[r²SCAN+rVV10] Y8Sb4AsSe3 (R-3m): nearest-neighbour Y–As distance = 2.91 Å, nearest-neighbour Y–Se distance = 2.95 Å, nearest-neighbour Y–Sb distance = 3.02 Å
[r²SCAN] BaPdPtAu3 (P-6m2): nearest-neighbour Pd–Au distance = 2.78 Å, nearest-neighbour Pt–Au distance = 2.78 Å, nearest-neighbour Ba–Pd distance = 3.28 Å
[r²SCAN] Ag2PtBa8 (C2/m): nearest-neighbour Ba–Pt distance = 3.11 Å, nearest-neighbour Ba–Ag distance = 3.37 Å
[r²SCAN] Ga3MgCa4 (P4/mmm): nearest-neighbour Ca–Ga distance = 3.16 Å, nearest-neighbour Ca–Mg distance = 3.26 Å
[r²SCAN] SnPd5Ti (P4/mmm): nearest-neighbour Pd–Sn distance = 2.69 Å, d_NN(Pd–Pd) = 2.73 Å, nearest-neighbour Ti–Pd distance = 2.73 Å
[r²SCAN] In2Ag7Mg3 (I4/mmm): d_NN(Ag–Ag) = 2.85 Å, nearest-neighbour Mg–Ag distance = 2.85 Å, nearest-neighbour Ag–In distance = 2.89 Å
[r²SCAN+U] Sn2CoF11 (Ibam): nearest-neighbour Co–F distance = 1.85 Å, nearest-neighbour Sn–F distance = 1.93 Å
[r²SCAN+rVV10] Pt3Fr2Te4 (Fmmm): nearest-neighbour Pt–Te distance = 2.63 Å, d_NN(Fr–Fr) = 4.00 Å
[r²SCAN] Cu4CaS3 (Cmcm): nearest-neighbour Cu–S distance = 2.24 Å, nearest-neighbour Ca–S distance = 2.91 Å
[r²SCAN] ordered Mg0.5Zn0.5S (P3m1): nearest-neighbour Zn–S distance = 2.34 Å, nearest-neighbour Mg–S distance = 2.41 Å
[r²SCAN] Cu4CaGe (F-43m): d_NN(Cu–Cu) = 2.49 Å, nearest-neighbour Ca–Cu distance = 2.93 Å, nearest-neighbour Cu–Ge distance = 2.93 Å
[r²SCAN] Mn4Pt15Al (P4/mmm): nearest-neighbour Pt–Al distance = 2.74 Å, d_NN(Pt–Pt) = 2.74 Å, nearest-neighbour Mn–Pt distance = 2.76 Å
[r²SCAN] AlCu2Y3 (P4/mmm): nearest-neighbour Y–Cu distance = 2.98 Å, nearest-neighbour Y–Al distance = 3.12 Å
[r²SCAN] Cu4RuY5 (P4/mmm): nearest-neighbour Y–Ru distance = 2.94 Å, nearest-neighbour Y–Cu distance = 2.98 Å
[r²SCAN+rVV10] La6Ge2Sb3Te (C2/m): nearest-neighbour La–Ge distance = 3.09 Å, nearest-neighbour La–Sb distance = 3.18 Å, nearest-neighbour La–Te distance = 3.25 Å
[r²SCAN] Cu2Y5Te (I4/mcm): nearest-neighbour Y–Cu distance = 2.90 Å, nearest-neighbour Y–Te distance = 3.19 Å
[r²SCAN+U] CoV3(PO4)4 (P1): nearest-neighbour P–O distance = 1.49 Å, nearest-neighbour V–O distance = 1.90 Å, nearest-neighbour Co–O distance = 1.95 Å
[r²SCAN+rVV10] cubic CaCsCl3: nearest-neighbour Ca–Cl distance = 2.68 Å, nearest-neighbour Cs–Cl distance = 3.79 Å
[r²SCAN] Fe15GaGe4 (P4/mmm): d_NN(Fe–Fe) = 2.58 Å, nearest-neighbour Fe–Ga distance = 2.58 Å, nearest-neighbour Fe–Ge distance = 2.58 Å
[r²SCAN+U] Co3O5B (Pbam): nearest-neighbour B–O distance = 1.36 Å, nearest-neighbour Co–O distance = 1.92 Å
[r²SCAN] NiPd3As2 (Ibam): nearest-neighbour Ni–As distance = 2.37 Å, nearest-neighbour Pd–As distance = 2.43 Å
[r²SCAN] Cu4PdGe (C2/m): nearest-neighbour Cu–Ge distance = 2.50 Å, d_NN(Cu–Cu) = 2.53 Å, nearest-neighbour Pd–Ge distance = 2.55 Å
[r²SCAN] Hf2Zr3Rh2 (C2/m): nearest-neighbour Zr–Rh distance = 2.67 Å, nearest-neighbour Hf–Rh distance = 2.72 Å
[r²SCAN] Sr4Li2Si4ON8 (P4/mnc): nearest-neighbour Si–N distance = 1.72 Å, nearest-neighbour Li–O distance = 1.77 Å, nearest-neighbour Sr–O distance = 2.53 Å